Calculated properties

indium(II) selenide (InSe), two-dimensional (2D) nanosheet, +2% uniaxial strain along the shortest lattice vector by rSCAN => orientationally averaged effective hole mass (harmonic average) 0.641 mₑ
Cd2Mg6S5Se3 (P3m1, trigonal), (0001)-plane biaxial strain: +1.5% by mBJ => orientationally averaged effective hole mass (harmonic average) 0.629 mₑ
Si2SnGeO8 (Cmm2, orthorhombic) by TPSS => orientationally averaged effective hole mass (harmonic average) 1.370 mₑ
ordered Sc0.5Al0.5N (I4_1/amd, tetragonal) by PBEsol => orientationally averaged effective hole mass (harmonic average) 0.434 mₑ